DFT results

1. tetragonal MoNiSr₂O₆ in I4/m: r2SCAN+DMFT at 600 K with no U on the anions absorption coefficient at a wavelength of 633 nm from dynamical mean-field theory 0.0 per μm